Calculations on hexagonal AuCuSn2 [P-6m2, #187] (-3% [1-100] uniaxial strain) with GGA-PBE yield a density of states within about 0.2 eV of the Fermi level of 0.346 states/eV per atom.